DFT-r2SCAN gives BiSc3S6 (space group P21/m) a field gradient Vzz (Bi) of -5.99 ×10²¹ V/m², a field gradient's asymmetry (Bi) of 0.36, a quadrupole coupling size (Bi) of 61.1 MHz and a highest NQR line (Bi) of 10.1 MHz.

DFT-r2SCAN predicts that Cu₃Al (space group Pm-3n) has a field gradient Vzz (Cu) of -5.62 ×10²¹ V/m², a field gradient's asymmetry (Cu) of 0.00, a quadrupole coupling size (Cu) of 29.9 MHz, a highest NQR line (Cu) of 14.9 MHz and a field gradient Vzz (Al) of 0.00 ×10²¹ V/m².

DFT-r2SCAN gives D019 MoCo₃ a field gradient Vzz (Mo) of 3.48 ×10²¹ V/m², a field gradient's asymmetry (Mo) of 0.94, a quadrupole coupling size (Mo) of 1.85 MHz, a highest NQR line (Mo) of 0.494 MHz, a field gradient Vzz (Co) of 3.38 ×10²¹ V/m² and a field gradient's asymmetry (Co) of 0.55.

DFT-r2SCAN gives Hf₃TiN (space group Pm-3m) a field gradient Vzz (Hf) of -28.8 ×10²¹ V/m², a field gradient's asymmetry (Hf) of 0.00, a quadrupole coupling size (Hf) of 2345 MHz, a highest NQR line (Hf) of 502 MHz, a field gradient Vzz (Ti) of 0.00 ×10²¹ V/m² and a field gradient Vzz (N) of 0.00 ×10²¹ V/m².

r²SCAN+U gives Cs₂ZnV₃F₁₂ (space group R-3m) a field gradient Vzz (Cs) of 0.50 ×10²¹ V/m², a field gradient's asymmetry (Cs) of 0.00, a quadrupole coupling size (Cs) of 0.042 MHz, a highest NQR line (Cs) of 0.009 MHz, a field gradient Vzz (Zn) of 1.06 ×10²¹ V/m² and a field gradient's asymmetry (Zn) of 0.00.

DFT-r2SCAN gives MgSbAsO₆ (space group P-31c) a field gradient Vzz (Mg) of -0.088 ×10²¹ V/m², a field gradient's asymmetry (Mg) of 0.00, a quadrupole coupling size (Mg) of 0.426 MHz, a highest NQR line (Mg) of 0.128 MHz, a field gradient Vzz (Sb) of 6.80 ×10²¹ V/m² and a field gradient's asymmetry (Sb) of 0.00.

r²SCAN+rVV10 gives Ba₈Rh₃S (space group R-3m) a field gradient Vzz (Rh) of -4.47 ×10²¹ V/m², a field gradient's asymmetry (Rh) of 0.44, a field gradient Vzz (S) of 1.24 ×10²¹ V/m², a field gradient's asymmetry (S) of 0.00, a quadrupole coupling size (S) of 2.08 MHz and a highest NQR line (S) of 1.04 MHz.

DFT-r2SCAN gives Au₈InGa₂ (space group C2/m) a field gradient Vzz (In) of -9.68 ×10²¹ V/m², a field gradient's asymmetry (In) of 0.04, a quadrupole coupling size (In) of 181 MHz, a highest NQR line (In) of 30.1 MHz, a field gradient Vzz (Ga) of 2.86 ×10²¹ V/m² and a field gradient's asymmetry (Ga) of 0.98.